Simulation summary

crystal & space group & case & method & substitution energy [eV] \\
\hline
Sr$_{2}$H$_{3}$NO$_{6}$ & P$\bar{6}$2m & K substituting for Sr (K$_{\mathrm{Sr}}$), 1 in 4 & r2SCAN & 5.66 \\